TaNbN₂ (tantalum niobium nitride) in P6̄m2, no. 187 by DFT-r2SCAN (remark: doubtful: it includes the strain energy of another functional's geometry) -> energy relative to the P6̄2m ordering -0.801 meV atom⁻¹